Computed values

Task: estimate the r2SCAN result for La3EuPo4 (No. 221) (remark: doubtful).
Answer: energy of mixing from EuPo and LaPo in the Fm-3m structure 13.73 meV/atom